Calculated properties

* indium gallium zinc oxide (InGaZnO4) in P2/m, #10, Li-on-Zn substitution next to a Mg-on-Zn substitution (Li_Zn–Mg_Zn), Ga and Zn ordered in rows, charge 0, spin 1/2, about C1 symmetry, nucleus: Ga with 5 O at 1.87 to 2.11 Å, 1.91 Å from the atom with the most spin: PBEsol on HSE06 geometries (remark: the isotropic part lacks core polarization) Fermi contact term for ⁶⁹Ga -68.5 MHz, dipolar hyperfine coupling T(⁶⁹Ga) (A∥ = A_iso + 2T) -0.93 MHz
* amorphous 3:2:1 indium-gallium-zinc oxide, H atom (of a hydroxyl; nearest O at 0.972 and 2.48 Å; its O has Ga at 2.04 Å (which has 5 O), In at 2.22 Å (6 O), In at 2.41 Å (6 O)) at interstitial H (charge +1; as a hydroxyl; nearest metals Ga at 2.5 Å, In at 2.6 Å, In at 2.8 Å, In at 3.1 Å and In at 3.3 Å): HSE06 on r2SCAN geometries (remark: such values missed their lab check, which had only other elements; a learned potential made the glass) C_Q (e²qQ/h) of ²H 0.282 MHz, electric field gradient asymmetry parameter 0.04